Calculated properties

r2SCAN+SOC gives La4Zn2Ga (R-3m) a density of electronic states g(E) within roughly 0.2 eV on either side of the Fermi level of 1.031 states/eV per atom.